First-principles data

compound  space group  case  functional  remark  result  experiment
rhombohedral InAlO₃  No. 155  -2% biaxial strain parallel to (101̄0)  HSE06@PBE  -  calculated band gap Eg 4.30 eV  -
tetragonal SmRuSi  No. 129  -  DFT-PBE  -  calculated band gap Eg 0.00 eV  -
tetragonal ordered Mg₀.₅Zn₀.₅O  No. 115  -1.5% biaxial strain parallel to (001)  DFT-r2SCAN  -  cell volume per atom 11.7 Å^3/atom  -
trigonal Au₂Ge₂S₅  No. 164  -  PET-OMat-S (machine-learned potential)  -  E_f 0.05 eV/atom  -
Nb2Mo2Ge3Si5  Amm2  -  optB88-vdW  -  E_f -0.15 eV/atom  -
calcite-type aluminum orthoborate  No. 167  -  GW (G₀W₀@PBE)  -  calculated band gap Eg 8.46 eV  -
tetragonal Mg₂SnZnO₄  No. 107  at 6 gigapascals  DFT-PBEsol  -  volume strain εV -5.519 %  -
tetragonal ordered Hf₀.₅Zr₀.₅O₂  No. 109  -  DFT-HSE06  -  calculated smallest direct gap 5.476 eV  -
cubic NiSn  No. 221  -  WC  -  DOS within ~0.2 eV of EF 0.558 states/eV per atom; average electron speed at the Fermi level 6.009 10⁵ m/s  -
trigonal PtNiAl  No. 156  -  EAM (force field)  doubtful: it relaxed to a cell whose proportions differ from the given one's by over 8%  polycrystalline shear modulus in the Voigt-Reuss-Hill approximation 47.76 GPa; modulus of elasticity (Hill average) 129.9 GPa; stiffness matrix element C11 241.6 GPa; stiffness matrix element C12 134.5 GPa; stiffness matrix element C13 106.7 GPa; stiffness matrix element C33 219.2 GPa  -
zincblende gallium antimonide  -  -1.5% biaxial strain parallel to (111)  DFT-PBE  -  length of lattice vector a 6.167 Å; density 5.424 g/cm3; mean nearest-neighbour distance 2.665 Å; shortest bond length from Ga to its first coordination sphere 2.665 Å; distance from gallium to the furthest atom in its first coordination sphere 2.687 Å; strain perpendicular to the (111) plane 0.695 %  unstrained GaSb (F-43m): a = 6.095 Å (298 K), density 5.6 g/cm³ (solid at its melting point)
orthorhombic CdB₄Sn  No. 47  -  DFT-PBEsol  -  calculated band gap Eg 0.00 eV  -